Computed values

According to r2SCAN+rVV10 shifted to the HSE06 gap, tetragonal Sr₂CuO₂ICl (I4mm, tetragonal) has a refractive index at long wavelengths of 2.10, an electronic permittivity of 4.40, a refractive index at 589 nm of 2.29, a birefringence at long wavelengths of 0.252, a birefringence at 589 nm of 0.470 and an onset of direct absorption at 1 per μm of 2.69 eV.
According to r2SCAN shifted to the HSE06 gap, monoclinic YAgSnS₃ (P2₁/m, monoclinic) has a refractive index at long wavelengths of 2.92, an electronic permittivity of 8.51, a refractive index at 589 nm of 3.45, a birefringence at long wavelengths of 0.115, a birefringence at 589 nm of 0.411 and an onset of direct absorption at 1 per μm of 1.99 eV.
According to r2SCAN+rVV10 shifted to the HSE06 gap, C12H8ClNO5S (P-1) has a refractive index at long wavelengths of 1.80, an electronic permittivity of 3.25, a refractive index at 589 nm of 1.86, a birefringence at long wavelengths of 0.331, a birefringence at 589 nm of 0.377 and a Abbe number of 20.
According to r2SCAN+rVV10 shifted to the HSE06 gap, Rb3K2AgBr6 (C2/m) has a refractive index at long wavelengths of 1.68, an electronic permittivity of 2.82, a refractive index at 589 nm of 1.71, a birefringence at long wavelengths of 0.001, a birefringence at 589 nm of 0.001 and a Abbe number of 35.
According to r2SCAN shifted to the HSE06 gap, rhombohedral Ra₂CdB₆O₁₂ (R3̄, rhombohedral) has a refractive index at long wavelengths of 1.68, an electronic permittivity of 2.84, a refractive index at 589 nm of 1.70, a birefringence at long wavelengths of 0.078, a birefringence at 589 nm of 0.082 and a Abbe number of 67.
According to r2SCAN+rVV10 shifted to the HSE06 gap, C10H20O2 (P21) has a refractive index at long wavelengths of 1.57, an electronic permittivity of 2.45, a refractive index at 589 nm of 1.58, a birefringence at long wavelengths of 0.011, a birefringence at 589 nm of 0.012 and a Abbe number of 73.
According to r2SCAN shifted to the HSE06 gap, cubic Ba₈CaB₆N₁₂ (Pm3̄m, cubic) has a refractive index at long wavelengths of 2.04, an electronic permittivity of 4.14, a refractive index at 589 nm of 2.11, a Abbe number of 19, an onset of direct absorption at 1 per μm of 3.71 eV and a calculated onset above band gap of 0.45 eV.
At the r2SCAN+rVV10 shifted to the HSE06 gap level, triclinic TlCu₂PdCl₈ (P1̄, triclinic) shows a refractive index at long wavelengths of 2.76, an electronic permittivity of 7.63, a refractive index at 589 nm of 2.48, a birefringence at long wavelengths of 0.526, a birefringence at 589 nm of 0.995 and an onset of direct absorption at 1 per μm of 0.90 eV.
At the r2SCAN+rVV10 shifted to the HSE06 gap level, NaCeSe2 (R-3m) shows a refractive index at long wavelengths of 2.16, an electronic permittivity of 4.67, a refractive index at 589 nm of 2.24, a birefringence at long wavelengths of 0.114, a birefringence at 589 nm of 0.135 and a Abbe number of 19.
According to r2SCAN shifted to the HSE06 gap, triclinic K₄Mo₃O₇(O₂)₄·2H₂O (P1̄, triclinic) has a refractive index at long wavelengths of 1.79, an electronic permittivity of 3.19, a refractive index at 589 nm of 1.82, a birefringence at long wavelengths of 0.044, a birefringence at 589 nm of 0.053 and a Abbe number of 29.
According to r2SCAN shifted to the HSE06 gap, monoclinic Rb₃NpO₄(OH)₂·3H₂O (C2/c, monoclinic) has a refractive index at long wavelengths of 1.65, an electronic permittivity of 2.74, a refractive index at 589 nm of 1.68, a birefringence at long wavelengths of 0.144, a birefringence at 589 nm of 0.155 and a Abbe number of 38.
At the r2SCAN shifted to the HSE06 gap level, rhombohedral Li₂ScPuO₆ (R3, rhombohedral) shows a refractive index at long wavelengths of 2.29, an electronic permittivity of 5.23, a refractive index at 589 nm of 2.43, a birefringence at long wavelengths of 0.019, a birefringence at 589 nm of 0.024 and a Abbe number of 10.
According to r2SCAN shifted to the HSE06 gap, SrPbBi2TiNb2O12 (I4mm) has a refractive index at long wavelengths of 2.38, an electronic permittivity of 5.66, a refractive index at 589 nm of 2.47, a birefringence at long wavelengths of 0.048, a birefringence at 589 nm of 0.055 and an onset of direct absorption at 1 per μm of 3.83 eV.
According to r2SCAN shifted to the HSE06 gap, K2Li2CdF6 (C2/m) has a refractive index at long wavelengths of 1.40, an electronic permittivity of 1.97, a refractive index at 589 nm of 1.41, a birefringence at long wavelengths of 0.018, a birefringence at 589 nm of 0.019 and a Abbe number of 87.
At the r2SCAN shifted to the HSE06 gap level, orthorhombic KPdF₄ (Cmcm, orthorhombic) shows a refractive index at long wavelengths of 2.13, an electronic permittivity of 4.53, a refractive index at 589 nm of 2.73, a birefringence at long wavelengths of 0.913, a birefringence at 589 nm of 1.950 and an onset of direct absorption at 1 per μm of 2.46 eV.
According to r2SCAN shifted to the HSE06 gap, rhombohedral In₃Al₂F₉ (R3̄c, rhombohedral) has a refractive index at long wavelengths of 1.76, an electronic permittivity of 3.08, a refractive index at 589 nm of 1.81, a birefringence at long wavelengths of 0.018, a birefringence at 589 nm of 0.016 and a Abbe number of 19.
At the r2SCAN+rVV10 shifted to the HSE06 gap level, monoclinic Ag₂In₂Se₃S (C2, monoclinic) shows a refractive index at long wavelengths of 2.68, an electronic permittivity of 7.16, a refractive index at 589 nm of 2.87, a birefringence at long wavelengths of 0.037, a birefringence at 589 nm of 0.157 and an onset of direct absorption at 1 per μm of 1.29 eV.
At the r2SCAN shifted to the HSE06 gap level, orthorhombic Sc₂OSe₂ (Ibam, orthorhombic) shows a refractive index at long wavelengths of 2.90, an electronic permittivity of 8.42, a refractive index at 589 nm of 3.34, a birefringence at long wavelengths of 0.341, a birefringence at 589 nm of 0.662 and an onset of direct absorption at 1 per μm of 1.89 eV.
According to r2SCAN shifted to the HSE06 gap, monoclinic magnesium pyrovanadate (C2/m, monoclinic) has a refractive index at long wavelengths of 2.06, an electronic permittivity of 4.23, a refractive index at 589 nm of 2.14, a birefringence at long wavelengths of 0.026, a birefringence at 589 nm of 0.011 and a Abbe number of 18.
According to r2SCAN+rVV10 shifted to the HSE06 gap, cubic MgHg₃Se₄ (P4̄3m, cubic) has a refractive index at long wavelengths of 2.90, an electronic permittivity of 8.44, a refractive index at 589 nm of 2.96, an onset of direct absorption at 1 per μm of 0.78 eV, a calculated onset above band gap of 0.02 eV and an onset of direct absorption at 10 per μm of 2.17 eV.
At the r2SCAN shifted to the HSE06 gap level, monoclinic RbBa₂P₅O₁₅ (Pc, monoclinic) shows a refractive index at long wavelengths of 1.59, an electronic permittivity of 2.52, a refractive index at 589 nm of 1.60, a birefringence at long wavelengths of 0.009, a birefringence at 589 nm of 0.009 and a Abbe number of 80.
At the r2SCAN+rVV10 shifted to the HSE06 gap level, triclinic C₉H₁₁N₃O₂S (P1̄, triclinic) shows a refractive index at long wavelengths of 1.93, an electronic permittivity of 3.72, a refractive index at 589 nm of 2.06, a birefringence at long wavelengths of 0.728, a birefringence at 589 nm of 0.961 and an onset of direct absorption at 1 per μm of 2.95 eV.
According to r2SCAN shifted to the HSE06 gap, BaV2TeO8 (C2/m) has a refractive index at long wavelengths of 2.17, an electronic permittivity of 4.70, a refractive index at 589 nm of 2.33, a birefringence at long wavelengths of 0.086, a birefringence at 589 nm of 0.165 and an onset of direct absorption at 1 per μm of 2.92 eV.
According to r2SCAN shifted to the HSE06 gap, monoclinic Sr₂SmNbO₆ (P2₁/c, monoclinic) has a refractive index at long wavelengths of 2.01, an electronic permittivity of 4.05, a refractive index at 589 nm of 2.06, a birefringence at long wavelengths of 0.012, a birefringence at 589 nm of 0.013 and a Abbe number of 31.
According to r2SCAN+rVV10 shifted to the HSE06 gap, CsTlCaCl6 (P312) has a refractive index at long wavelengths of 1.69, an electronic permittivity of 2.86, a refractive index at 589 nm of 1.73, a birefringence at long wavelengths of 0.010, a birefringence at 589 nm of 0.014 and a Abbe number of 22.
At the r2SCAN+rVV10 shifted to the HSE06 gap level, monoclinic C₁₆H₁₆Np (P2₁/c, monoclinic) shows a refractive index at long wavelengths of 1.91, an electronic permittivity of 3.64, a refractive index at 589 nm of 1.97, a birefringence at long wavelengths of 0.067, a birefringence at 589 nm of 0.066 and an onset of direct absorption at 1 per μm of 3.56 eV.
At the r2SCAN shifted to the HSE06 gap level, rhombohedral KCa₃SbO₆ (R3̄c, rhombohedral) shows a refractive index at long wavelengths of 1.83, an electronic permittivity of 3.35, a refractive index at 589 nm of 1.86, a birefringence at long wavelengths of 0.022, a birefringence at 589 nm of 0.024 and a Abbe number of 42.
At the r2SCAN shifted to the HSE06 gap level, monoclinic Cm(IO₃)₃ (P2₁/c, monoclinic) shows a refractive index at long wavelengths of 1.96, an electronic permittivity of 3.85, a refractive index at 589 nm of 2.00, a birefringence at long wavelengths of 0.093, a birefringence at 589 nm of 0.101 and a Abbe number of 32.
According to r2SCAN shifted to the HSE06 gap, orthorhombic barium pentafluoroaluminate (P2₁2₁2₁, orthorhombic) has a refractive index at long wavelengths of 1.47, an electronic permittivity of 2.18, a refractive index at 589 nm of 1.48, a birefringence at long wavelengths of 0.009, a birefringence at 589 nm of 0.009 and a Abbe number of 110.
According to r2SCAN+U+rVV10 shifted to the HSE06 gap, triclinic KIn₂TiCl₆ (P1̄, triclinic) has a refractive index at long wavelengths of 1.93, an electronic permittivity of 3.72, a refractive index at 589 nm of 2.00, a birefringence at long wavelengths of 0.053, a birefringence at 589 nm of 0.065 and an onset of direct absorption at 1 per μm of 2.63 eV.
According to r2SCAN+rVV10 shifted to the HSE06 gap, (C6H6O2)(C10H2N4) (P-1) has a refractive index at long wavelengths of 1.95, an electronic permittivity of 3.79, a birefringence at long wavelengths of 0.504, a birefringence at 589 nm of 2.057, an onset of direct absorption at 1 per μm of 1.67 eV and a calculated onset above band gap of 0.14 eV.
According to r2SCAN+U shifted to the HSE06 gap, tetragonal Cs₃Mn₂Cl₂F₅ (I4/mmm, tetragonal) has a refractive index at long wavelengths of 1.62, an electronic permittivity of 2.62, a refractive index at 589 nm of 1.63, a birefringence at long wavelengths of 0.014, a birefringence at 589 nm of 0.015 and a Abbe number of 59.